DFT results

In experiments on MgSiP2 (I-42d), the band gap is 2.03 eV (chalcopyrite). When chalcopyrite MgSiP2 is calculated with HSE06, the theoretical VBM–CBM gap is 2.00 eV.
We ran r2SCAN on Cu2CdGeTe3S (010) (space group Cm, monoclinic) (remark: on (010), next to Cu) and found that its dissociation barrier of adsorbed CH4 (r2SCAN) is 1.78 eV, its r2SCAN E_act for surface dissociation of CH4 (gas-phase initial state) is 1.646 eV and its ETS for CH4 dissociation in r2SCAN is 1.65 eV.
When MgAs2O6 (space group P-31m, trigonal) is calculated with r2SCAN+rVV10, the calculated density is 5.06 g/cm^3, the energy above the lowest-energy combination of other phases is -70 meV per atom and the E_coh per atom is 4.62 eV per atom.
When Sr23MgHf4O32 (space group Amm2) is calculated with r2SCAN0, the formation enthalpy is -3.15 eV per atom.
We ran the study of a defect in HSE06 (with r2SCAN+rVV10's lattice and size correction) on a gallium interstitial defect in Ag2HgGeTe2Se2 (space group C2, monoclinic) and found that its HSE06 depth of the defect's deepest level from the nearer band edge is 0.18 eV.
We ran r2SCAN on Y3Ni2Al9 (space group Immm, orthorhombic) and found that its formation enthalpy is -0.55 eV per atom.
When a neutral oxygen vacancy in La3ScO6 (space group R-3, rhombohedral) is calculated with r2SCAN, the vacancy-induced change in total magnetic moment is 0.00 μ_B.
When Hf6C (11-21) (space group P-31m, trigonal) is calculated with LDA, the electron work function is 4.11 eV.
We ran r2SCAN on a dilute P solute in MgTi5N6 (space group C2/m) and found that its ΔH_sol(P on N site) is 1.91 eV, its heat of solution of phosphorus on the nitrogen sublattice at the solubility limit is 3.36 eV and its volume change per P atom substituting for N is 12.2 Å3.
We ran r2SCAN+rVV10 on La2SbBr2 (0001) (space group R-3m, rhombohedral) and found that its electron work function is 3.79 eV.
When Nd2O2Se (01-11) (space group P-3m1, trigonal) is calculated with band alignment (HSE06, as a correction to r2SCAN+rVV10) (remark: 4f levels left out), the lowest carrier injection barrier from CdTe calculated with the HSE06 hybrid functional is -0.37 eV, the VBO for holes coming from CdTe (HSE06, most stable face) is -0.37 eV and the conduction-band discontinuity with respect to CdTe (HSE06 hybrid functional, lowest-energy surface) is 1.93 eV.
We ran r2SCAN on Co21Ga2B6 (space group Fm-3m, cubic) and found that its ΔE for the lowest-energy site swap of two unlike atoms is 0.02 eV.
When Hf6GaSb2 (space group P-62m, hexagonal) is calculated with PBEsol, the calculated density is 12.40 g/cm^3, the energy above the lowest-energy combination of other phases is -12 meV per atom and the total DOS at the Fermi energy is 0.29 per eV per atom.
We ran r2SCAN on YGa2 (space group P6/mmm, hexagonal) and found that its mean E_vac for a set of vacancies is 1.88 eV.
We ran r2SCAN+U on ZnMnSiO4 (space group R-3) and found that its calculated density is 3.89 g/cm^3 and its energy above the lowest-energy combination of other phases is 10 meV per atom.
When SrIr2Ge2 (space group I4/mmm, tetragonal) is calculated with LDA, the formation enthalpy is -0.69 eV per atom.